PET-MAD-S 1.6 (machine-learned potential) predicts that InGaSTe in Pmn21 (remark: doubtful: it relaxed to a cell whose proportions differ from the given one's by over 8%) has a Debye temperature from elastic constants of 172.8 K.
DFT (r2SCAN) gives Ag2TeS in Cmc21 a Debye temperature from elastic constants of 141.9 K.
As measured, SiO2 (amorphous) at ambient pressure has a Debye temperature of 495 K (from elastic constants). DFT (PBEsol) predicts that SiO2 in C2221 (at 4 GPa) has a Debye temperature from elastic constants of 409.6 K.
PET-OMAD-S (machine-learned potential) predicts that InAl3P2Sb2 in Cmm2 has a Debye temperature from elastic constants of 300.4 K.
DFT (PBEsol) gives the Ta-Pt-Al compound TaPtAl in I4mm a Debye temperature from elastic constants of 332.9 K.
DFT (PBEsol) gives CsScSTe in R3m a Debye temperature from elastic constants of 241.3 K.
DFT (PBEsol) gives the Ta-Ti-W compound TaTiW2 in Fm-3m a Debye temperature from elastic constants of 282.6 K.
DFT (PBEsol) gives PdAu2In in P4/mmm a Debye temperature from elastic constants of 188.1 K.
hybrid DFT (HSE06) gives the Au-Mg-Cu compound AuMgCu2 in P4/mmm a Debye temperature from elastic constants of 275.6 K.
DFT (PBEsol) predicts that lutetium lithium gallium sulfide (LuLi2GaS4) in I-4 has a Debye temperature from elastic constants of 221.9 K.
PET-OMat-S (machine-learned potential) predicts that NaLiLaScTe4 in P2/m has a Debye temperature from elastic constants of 194.9 K.
PBEsol+D3(BJ) predicts that Mg5STe4 in I-4m2 has a Debye temperature from elastic constants of 189.7 K.